In impurity on a mixed (Ge,Si) site at the interface between NiSi0.5Ge0.5(010) and Si0.5Ge0.5(001), 0.81×10¹⁴ cm⁻²; DFT-r2SCAN (remark: the Fermi level reaches a band edge; an idealized interface; this method failed its lab check); electron barrier change due to interface doping, ΦBn(doped) − ΦBn(clean): 0.01 eV
interstitial O at the sevenfold CoSi2(001)/Si(001) interface, 1.69×10¹⁴ cm⁻²; DFT-r2SCAN (remark: another sort of site lies lower; a lone dopant may differ; an idealized interface; this method failed its lab check); electron barrier change due to interface doping, ΦBn(doped) − ΦBn(clean): 0.03 eV
GaAs(001) contacted by Pd(001), with hydrogen in an interstitial site at the interface, 1.56×10¹⁴ cm⁻²; DFT-HSE06 (remark: a coarse k-mesh; an idealized interface; the same calculation in r2SCAN failed its lab check on Si and Ge); electron barrier change due to interface doping, ΦBn(doped) − ΦBn(clean): 0.00 eV
Si→Se substitution at the NiSi(212)/Si(001) junction interface, 1.69×10¹⁴ cm⁻²; DFT-HSE06 (remark: an idealized interface; the same calculation in r2SCAN failed its lab check); electron barrier change due to interface doping, ΦBn(doped) − ΦBn(clean): -0.33 eV
O interstitial at the Er3Si5/Si interface with Er3Si5(0001) ∥ Si(111), 1.3×10¹⁴ cm⁻²; DFT-HSE06 (remark: another sort of site lies lower; a coarse k-mesh; an idealized interface; the same calculation in r2SCAN failed its lab check); electron barrier change due to interface doping, ΦBn(doped) − ΦBn(clean): 0.09 eV
C49-TiSi2(021) contact to Si(110) with interstitial fluorine at the interface, 0.6×10¹⁴ cm⁻²; DFT-r2SCAN (remark: another sort of site lies lower; an idealized interface; this method failed its lab check); electron barrier change due to interface doping, ΦBn(doped) − ΦBn(clean): -0.05 eV
Y dopant on the interfacial Ti site of the Ti5Si3(10-11)/Si(001) contact, 0.56×10¹⁴ cm⁻²; DFT-r2SCAN (remark: an idealized interface; this method failed its lab check); electron barrier change due to interface doping, ΦBn(doped) − ΦBn(clean): -0.01 eV
N_Si substitutional defect at the Si(111)/C49-TiSi2(131) interface, 1.3×10¹⁴ cm⁻²; DFT-HSE06 (remark: another sort of site lies lower; a nearly equal site gives another shift; this method puts another site lower; an idealized interface; the same calculation in r2SCAN failed its lab check); electron barrier change due to interface doping, ΦBn(doped) − ΦBn(clean): 0.06 eV
substitutional Be on the Ga site at the As-terminated Al(001)/GaAs(001) interface, 1.56×10¹⁴ cm⁻²; DFT-r2SCAN (remark: the Fermi level reaches a band edge; an idealized interface; this method failed its lab check on Si and Ge); electron barrier change due to interface doping, ΦBn(doped) − ΦBn(clean): 0.45 eV
Ge→B substitution at the TiGe2(010)/Ge(001) junction interface, 1.24×10¹⁴ cm⁻²; DFT-r2SCAN (remark: another sort of site lies lower; the Fermi level reaches a band edge; an idealized interface; this method failed its lab check); electron barrier change due to interface doping, ΦBn(doped) − ΦBn(clean): -0.01 eV
interfacial Al occupying the Si site in the C54-TiSi2(010)/Si(001) contact, 1.35×10¹⁴ cm⁻²; DFT-HSE06 (remark: an idealized interface; the same calculation in r2SCAN failed its lab check); electron barrier change due to interface doping, ΦBn(doped) − ΦBn(clean): 0.07 eV
Si→Al substitution at the NiSi(212)/Si(001) junction interface, 1.69×10¹⁴ cm⁻²; DFT-HSE06 (remark: a nearly equal site gives another shift; an idealized interface; the same calculation in r2SCAN failed its lab check); electron barrier change due to interface doping, ΦBn(doped) − ΦBn(clean): 0.06 eV
H as an interstitial at the interface of NiSi(100) on Si(111), 1.3×10¹⁴ per cm²; DFT-r2SCAN (remark: an idealized interface; this method failed its lab check); electron barrier change due to interface doping, ΦBn(doped) − ΦBn(clean): 0.00 eV
Se impurity on the As site at the Pt(001)/GaAs(001) interface, 1.56×10¹⁴ cm⁻²; DFT-r2SCAN (remark: a lone dopant may differ; an idealized interface; this method failed its lab check on Si and Ge); electron barrier change due to interface doping, ΦBn(doped) − ΦBn(clean): 0.00 eV
Pt substituting for Al at the Al(001)/Si(001) interface, 0.42×10¹⁴ cm⁻²; DFT-r2SCAN (remark: an idealized interface; this method failed its lab check); electron barrier change due to interface doping, ΦBn(doped) − ΦBn(clean): 0.00 eV
H interstitial at the TiSi/Si interface with TiSi(010) ∥ Si(110), 0.8×10¹⁴ cm⁻²; DFT-r2SCAN (remark: an idealized interface; this method failed its lab check); electron barrier change due to interface doping, ΦBn(doped) − ΦBn(clean): 0.03 eV